Computed values

formula; symmetry; theory; formation energy [eV per atom]
Th2TeSe5; No. 6; r²SCAN+rVV10; -1.52